Simulation summary

compound, system, method, remark, result
"the aqueous cleavage of the Ge-Ge bond of Ge(OH)-Ge at a corner of a ten-atom cage cut from germanium and capped with H, as on a (111) face (a cluster model of germanium) by OH⁻", "3 further explicit waters, etchant at 1 mol/L, direct path with no adduct", ωB97M-V/SMD//B3LYP-D4, this method missed its lab check; the vibrations don't confirm a saddle, electronic energy of the first transition state relative to the separated reactants (Ge-O forms and Ge-Ge breaks) -5.0 kJ/mol
the aqueous cleavage of the Si-O bond of SiH2(SiH3)-OH (a cluster model of silicon) by F⁻, "3 further explicit waters, etchant at 1 mol/L, associative path", ωB97M-V/SMD//B3LYP-D4, this method missed its lab check, electronic energy of the first transition state relative to the separated reactants (Si-F forms) -22.6 kJ/mol; electronic energy of the product complex relative to the separated reactants 33.3 kJ/mol
the aqueous cleavage of the B-N bond of B(NH2)(OH)-NHB(NH2)2 (a cluster model of boron nitride) by water (helped by H3PO4), "3 further explicit waters, etchant at 1 mol/L, associative path", ωB97M-V/SMD//B3LYP-D4, "this method missed its lab check; no saddle was found, so a constrained structure stands in for it", electronic energy of the first transition state relative to the separated reactants (B-O forms) -54.3 kJ/mol
Si-O bond cleavage in Si(OH)3-OH by H2PO4⁻ in aqueous solution, "3 added explicit waters, c(etchant) = 1 mol/L, along the associative path", ωB97M-V/SMD//B3LYP-D4, this method missed its lab check, electronic energy of the first transition state relative to the separated reactants (Si-O forms) -23.8 kJ/mol; electronic energy of the first intermediate relative to the separated reactants (adduct) -32.2 kJ/mol; electronic energy of the second transition state relative to the separated reactants (2 H transfers) -4.2 kJ/mol; electronic energy of the second intermediate relative to the separated reactants (adduct) -22.2 kJ/mol; electronic energy of the third intermediate relative to the separated reactants (adduct) -20.8 kJ/mol